gaseous Cu(dmap)2, name: bis(1-dimethylamino-2-propoxo)copper | ωB97X-D3(BJ) | E_ZPE: 9.476 eV
gaseous GeH2(NCMe)⁻, doublet, in loosely held pieces, anion of: (acetonitrile)dihydridogermanium | ωB97X-D3(BJ) | E_ZPE: 1.550 eV